compound & symmetry & method & result \\
\hline
MgBe₂S₃ & No. 9 & r2SCAN+rVV10 & density 2.29 g/cm³; energy above competing phases 75 meV/atom; cohesive energy 4.45 eV/atom \\
ZrRhAs & No. 216 & PBEsol & density 8.14 g/cm³; energy above competing phases 99 meV/atom \\